DFT results

| Formula | System | Method | Remark | Log10 of the rate of crossing the barrier in s⁻¹ (from the gas at 1 Torr, per free site, 250 °C) | Log10 of the rate of crossing the barrier in s⁻¹ (from the gas at 1 Torr, per free site, 600 °C) |
|---|---|---|---|---|---|
| NH$_{2}$-terminated α-cristobalite SiO$_{2}$(101) at 4.9 NH$_{2}$ nm⁻² | etch step (*O)3Si(NH2) + HCl(g) → (*O)2SiCl(NH2) + *OH (HCl breaking the Si-O back bond), 1.63 nm² surface cell | transition-state theory on r2SCAN+rVV10 | this method missed its lab check on barriers; a higher saddle may lie on the way; the surface is metastable, as it has a lower form | -9.5 | -4.9 |